First-principles data

[r2SCAN shifted to the HSE06 gap] Ca₅In₂P₆ (space group No. 55): theoretical onset above band gap = 0.65 eV, onset of direct absorption at 10 per μm = 2.53 eV, direct absorption at 589 nm = 4.8 per μm, efficiency of an ideal solar cell 0.5 μm thick by direct absorption = 19.3 %
[r2SCAN+rVV10 shifted to the HSE06 gap] MoTeS (space group No. 160): theoretical onset above band gap = 0.86 eV, onset of direct absorption at 10 per μm = 1.82 eV, direct absorption at 589 nm = 27 per μm, efficiency of an ideal solar cell 0.5 μm thick by direct absorption = 11.4 %
[r2SCAN+rVV10 shifted to the HSE06 gap] KInTe2 (space group I4/mcm): theoretical onset above band gap = 0.79 eV, onset of direct absorption at 10 per μm = 2.83 eV, direct absorption at 589 nm = 0.00 per μm, efficiency of an ideal solar cell 0.5 μm thick by direct absorption = 8.1 %
[r2SCAN shifted to the HSE06 gap] YScIrO₆ (space group No. 163): theoretical onset above band gap = 0.25 eV, onset of direct absorption at 10 per μm = 2.19 eV, direct absorption at 589 nm = 4.7 per μm, efficiency of an ideal solar cell 0.5 μm thick by direct absorption = 21.4 %
[r2SCAN+rVV10 shifted to the HSE06 gap] LuTeBr (space group No. 59): theoretical onset above band gap = 1.04 eV, onset of direct absorption at 10 per μm = 3.17 eV, direct absorption at 589 nm = 0.00 per μm, efficiency of an ideal solar cell 0.5 μm thick by direct absorption = 3.6 %
[r2SCAN+rVV10 shifted to the HSE06 gap] PbY₂I₂ (space group No. 166): theoretical onset above band gap = 0.59 eV, onset of direct absorption at 10 per μm = 0.99 eV, direct absorption at 589 nm = 19 per μm, efficiency of an ideal solar cell 0.5 μm thick by direct absorption = 6.5 %
[r2SCAN shifted to the HSE06 gap + SOC] Ba₂CdBiSb (space group No. 36): theoretical onset above band gap = 0.18 eV, onset of direct absorption at 10 per μm = 1.65 eV, direct absorption at 589 nm = 28 per μm, efficiency of an ideal solar cell 0.5 μm thick by direct absorption = 13.6 %
[r2SCAN+rVV10 shifted to the HSE06 gap] PuBrCl₃ (space group No. 63): theoretical onset above band gap = 0.33 eV, onset of direct absorption at 10 per μm = 2.35 eV, direct absorption at 589 nm = 0.00 per μm, efficiency of an ideal solar cell 0.5 μm thick by direct absorption = 15.1 %
[r2SCAN+U shifted to the HSE06 gap] Y₂CrTiO₆ (space group No. 14): theoretical onset above band gap = 0.31 eV, onset of direct absorption at 10 per μm = 4.69 eV, direct absorption at 589 nm = 0.00 per μm, efficiency of an ideal solar cell 0.5 μm thick by direct absorption = 10.9 %
[r2SCAN+rVV10 shifted to the HSE06 gap] KNaPdTe₂ (space group No. 36): theoretical onset above band gap = 0.50 eV, onset of direct absorption at 10 per μm = 2.01 eV, efficiency of an ideal solar cell 0.5 μm thick by direct absorption = 17.5 %
[r2SCAN+rVV10 shifted to the HSE06 gap] K₂LaSbTe₄ (space group No. 10): theoretical onset above band gap = 0.34 eV, onset of direct absorption at 10 per μm = 2.31 eV, direct absorption at 589 nm = 1.6 per μm, efficiency of an ideal solar cell 0.5 μm thick by direct absorption = 18.8 %
[r2SCAN+rVV10 shifted to the HSE06 gap] Ba₂GeSb₄S₁₀ (space group No. 135): theoretical onset above band gap = 0.58 eV, onset of direct absorption at 10 per μm = 3.16 eV, direct absorption at 589 nm = 0.00 per μm, efficiency of an ideal solar cell 0.5 μm thick by direct absorption = 10.4 %
[r2SCAN+rVV10 shifted to the HSE06 gap] BiAs₃S₆ (space group No. 11): theoretical onset above band gap = 0.29 eV, onset of direct absorption at 10 per μm = 2.15 eV, direct absorption at 589 nm = 8.5 per μm, efficiency of an ideal solar cell 0.5 μm thick by direct absorption = 24.4 %
[r2SCAN shifted to the HSE06 gap] LiLaBiH (space group No. 129): theoretical onset above band gap = 0.57 eV, onset of direct absorption at 10 per μm = 1.28 eV, direct absorption at 589 nm = 43 per μm, efficiency of an ideal solar cell 0.5 μm thick by direct absorption = 9.6 %
[r2SCAN shifted to the HSE06 gap + SOC] Cs3NaMg2Pb2 (space group Pm): theoretical onset above band gap = 0.42 eV, onset of direct absorption at 10 per μm = 1.05 eV, direct absorption at 589 nm = 57 per μm, efficiency of an ideal solar cell 0.5 μm thick by direct absorption = 0.1 %
[r2SCAN+rVV10 shifted to the HSE06 gap] C₁₅H₁₃N₃O₅ (space group No. 2): theoretical onset above band gap = 0.02 eV, onset of direct absorption at 10 per μm = 2.77 eV, direct absorption at 589 nm = 0.00 per μm, efficiency of an ideal solar cell 0.5 μm thick by direct absorption = 8.9 %
[r2SCAN+U shifted to the HSE06 gap] MnTi₅(PO₄)₆ (space group No. 1): theoretical onset above band gap = 0.01 eV, onset of direct absorption at 10 per μm = 1.38 eV, direct absorption at 589 nm = 1.8 per μm, efficiency of an ideal solar cell 0.5 μm thick by direct absorption = 20.9 %
[r2SCAN+U shifted to the HSE06 gap] β-Sr₂VO₄: theoretical onset above band gap = 0.21 eV, onset of direct absorption at 10 per μm = 5.63 eV, direct absorption at 589 nm = 0.00 per μm, efficiency of an ideal solar cell 0.5 μm thick by direct absorption = 4.7 %
[r2SCAN+rVV10 shifted to the HSE06 gap] K₂PrErSe₄ (space group No. 10) (remark: 4f levels left out): theoretical onset above band gap = 0.57 eV, onset of direct absorption at 10 per μm = 3.42 eV, direct absorption at 589 nm = 0.00 per μm, efficiency of an ideal solar cell 0.5 μm thick by direct absorption = 3.6 %
[r2SCAN+U shifted to the HSE06 gap] NiSeO2 (space group P1): theoretical onset above band gap = 0.24 eV, onset of direct absorption at 10 per μm = 2.53 eV, direct absorption at 589 nm = 0.00 per μm, efficiency of an ideal solar cell 0.5 μm thick by direct absorption = 12.5 %
[r2SCAN+rVV10 shifted to the HSE06 gap] TiTe₅ (space group No. 8): theoretical onset above band gap = 0.31 eV, onset of direct absorption at 10 per μm = 0.81 eV, direct absorption at 589 nm = 61 per μm, efficiency of an ideal solar cell 0.5 μm thick by direct absorption = 9.1 %
[r2SCAN+rVV10 shifted to the HSE06 gap] CsAgCeCl₆ (space group No. 163): theoretical onset above band gap = 0.12 eV, onset of direct absorption at 10 per μm = 2.26 eV, direct absorption at 589 nm = 0.25 per μm, efficiency of an ideal solar cell 0.5 μm thick by direct absorption = 12.1 %
[r2SCAN+rVV10 shifted to the HSE06 gap] Rb₂Cd₂Po₂S (space group No. 12): theoretical onset above band gap = 0.10 eV, onset of direct absorption at 10 per μm = 2.40 eV, direct absorption at 589 nm = 4.6 per μm, efficiency of an ideal solar cell 0.5 μm thick by direct absorption = 26.3 %
[r2SCAN+rVV10 shifted to the HSE06 gap] Ba₆Rh₂AsI₃ (space group No. 12): theoretical onset above band gap = 0.21 eV, onset of direct absorption at 10 per μm = 1.77 eV, direct absorption at 589 nm = 32 per μm, efficiency of an ideal solar cell 0.5 μm thick by direct absorption = 27.4 %